crystal  case  method  remark  result
orthorhombic Hf0.5Zr0.5O2(100) on amorphous SiO2  Si atom (bonded to 4 O at 1.58 to 1.70 Å; 4.7 Å from the defect's centre; 1.0 Å into the amorphous SiO2 from the interface) at an O vacancy with added 2 H (charge +4; 0.4 Å into the amorphous SiO2 from the interface) in a stack  PBEsol ΔSCF on HSE06 geometries  atoms' shifts narrowly missed their lab check; one small model of the interface; the alloy is an ordered stand-in; the passivant doesn't stay bonded at the defect; the frozen core made Si's shifts 12% too large in test molecules  core-level shift (CLS) of Si 2p from its mean binding energy inside the pristine (defect-free) amorphous SiO$_2$ 0.83 eV; Si 2p ΔBE (initial-state part, ref. mean BE inside a-SiO$_2$ without the defect) 1.26 eV; screening contribution to the Si 2p binding-energy shift with respect to the average inside the a-SiO$_2$ without the defect -0.43 eV
isolated Re adatom on Cu(110)  -  transition-state theory on r2SCAN+rVV10  this method missed its lab check on barriers; the adatom is metastable, as it's lower once it enters or rearranges the surface; functionals disagree on its spin; the prefactor is assumed, and may be tenfold off  surface exchange rate per path for the adatom at 25 °C 6.2e+10 s⁻¹; surface exchange rate per path for the adatom at 100 °C 1.4e+11 s⁻¹